Calculated properties

We ran DFT-PBEsol on the (100) surface of Mg3SSeTe [Imm2] (6.4 Å film) and found that its ⟨dNN⟩ is 2.509 angstrom, its z_max − z_min of the slab's atomic positions is 4.954 angstrom and its shortest interatomic contact is 2.407 angstrom.
When the (112̄0) facet of Mg₂S₃SeZn₂ [#156] (3.9-Å-thick slab) is calculated with DFT (r2SCAN), the ⟨dNN⟩ is 2.305 angstrom, the z_max − z_min of the slab's atomic positions is 2.517 angstrom and the shortest interatomic contact is 2.247 angstrom.
We ran DFT-PBEsol on the (010) facet of AlAsGa₂P₂ [#8] (3.9-Å-thick slab) and found that its ⟨dNN⟩ is 2.312 angstrom, its z_max − z_min of the slab's atomic positions is 2.644 angstrom and its shortest interatomic contact is 2.283 angstrom.
When the (110) facet of LaNiSi [#109] (4.4-Å-thick slab) is calculated with DFT (LDA), the ⟨dNN⟩ is 2.360 angstrom, the z_max − z_min of the slab's atomic positions is 3.132 angstrom and the shortest interatomic contact is 2.203 angstrom.
When the (001) facet of GeTe [#62] (8.5-Å-thick slab) is calculated with DFT-PBE, the ⟨dNN⟩ is 2.798 angstrom, the z_max − z_min of the slab's atomic positions is 6.718 angstrom and the shortest interatomic contact is 2.796 angstrom.
We ran DFT (r2SCAN) on the (101̄0) facet of AgBr₂K [#164] (14.7-Å-thick slab) and found that its ⟨dNN⟩ is 2.946 angstrom, its z_max − z_min of the slab's atomic positions is 13.41 angstrom and its shortest interatomic contact is 2.806 angstrom.
When the (100) facet of BiGaNi₂ [#31] (8.1-Å-thick slab) is calculated with DFT-PBE, the ⟨dNN⟩ is 2.489 angstrom, the z_max − z_min of the slab's atomic positions is 6.354 angstrom and the shortest interatomic contact is 2.400 angstrom.
We ran r2SCAN+D3(BJ) on an isolated sheet of Al₈S₃Se₃Te₂ [#8] (2L) and found that its ⟨dNN⟩ is 2.423 angstrom, its height difference Δz between the highest and lowest atoms is 13.52 angstrom and its mean interlayer spacing ⟨d⟩ is 8.303 angstrom.